Computed values

monoclinic Os2Ga5Si (Pc) | r²SCAN | net spin moment: 0.00 μB/atom
triclinic Li3LaGdNb19O32 (P1) | r²SCAN (remark: the magnetic order is undecided) | net spin moment: 0.12 μB/atom
tetragonal Ag2CuPS4 (P-421m) | HSE | net spin moment: 0.00 μB/atom
triclinic Na18LiSr2Mg19RhBi19 (P1) | r²SCAN+rVV10 (remark: the magnetic order is undecided) | net spin moment: 0.02 μB/atom